According to LAK on r²SCAN geometries, an O atom (bonded to 1 In and 2 Ga at 1.80 to 2.16 Å) in amorphous InGaZnO4 quenched at 270 K/ps (defect-free, melt-quenched sample 5) (remark: such values missed their lab check; a learned potential made the glass) has a quadrupole coupling C_Q of ¹⁷O of 4.26 MHz.